Simulation summary

Crystal; Symmetry; Functional; Remark; Highest longitudinal-optic (LO) polar mode frequency [cm-1]
Ag2Ni3F8; C2/m; r2SCAN+U and HSE06; -; 491
monoclinic ZnBiF5; #15; DFT-r2SCAN; has imaginary modes; 562
monoclinic Ba3In2P4O16; #14; DFT-r2SCAN; -; 1131
tetragonal TiBa3S5; #140; r2SCAN and r2SCAN+rVV10; -; 500
rhombohedral perovskite CsGeCl3; -; r2SCAN and r2SCAN+rVV10; -; 293
monoclinic ZrCu2SeS2; #12; DFT-r2SCAN; -; 373
trigonal MnTlAs3S6; #159; r2SCAN and PBEsol+U; -; 394
triclinic Li3AlB2O6; #2; DFT-r2SCAN; -; 1491
tetragonal VMnMg14O16; #123; r2SCAN+U and HSE06; -; 707
tetragonal InLa5Se8; #82; r2SCAN and r2SCAN+rVV10; -; 207
Ag3(SeO4)F; P-43m; DFT-r2SCAN; -; 849
Mn3O2(BO3); Pbam; r2SCAN+U and HSE06; -; 1312